First-principles data

Compound	Symmetry	System	Functional	Remark	Result	observed
Ag₂RbFrTe₂	P3̄m1	-	PBEsol	-	bulk elastic modulus 27 GPa	-
NaFeI4	I-4	-	r2SCAN50	-	magnetization M 0.0 μB per atom	-
Ca2AgSn	P4/mmm	-	PET-OMAD-S (machine-learned potential)	-	formation energy -0.5 eV per atom	-
CuYNa₂I₅Br	P1	-	r2SCAN+D3(BJ)-ATM	doubtful	electron band mass 1.32 m₀	-
Al₄NbTi	F4̄3m	-	rev-vdW-DF2	without LO-TO splitting	highest Γ-point phonon frequency 553 cm^-1	-
ordered V₃Mo₀.₅W₁.₅	Amm2	-	r2SCAN+D3(BJ)	-	D(E) averaged from about 0.2 eV below to about 0.2 eV above EF 0.952 states/eV per atom	-
SnAl₄O₈	C2/m	-	LDA	-	hole eff. mass (directional harmonic avg.) 3.740 m₀	-
CoSrO₆Cl	P312	-	mTASK	doubtful	hole eff. mass (directional harmonic avg.) 6.056 m₀	-
AuV	P4/nmm	at 16 GPa	r2SCAN-L	-	D(E) averaged from about 0.2 eV below to about 0.2 eV above EF 0.732 states/eV per atom; Fermi-surface average of vF 3.158 10⁵ m/s; spin polarisation near the Fermi level 13.95 %; maximum spin magnetic moment on a single atom 0.695 Bohr magnetons	-
low cristobalite (silicon(IV) oxide)	-	+1% uniaxial strain along [001]	HSEsol	-	theoretical E_gap 7.4 eV	unstrained SiO2 (phase not stated): band gap 9.0 eV (300 K)
CuSiAsTe	R3m	-	HSE06	-	wavenumber of the lowest-lying optical phonon at the Brillouin zone centre (negative if imaginary) 51.92 cm^-1	-
ScCrCu₂O₄	P2/m	on the lattice of Cu2CrGaO4	mBEEF	-	magnetization M 0.0 μB per atom	-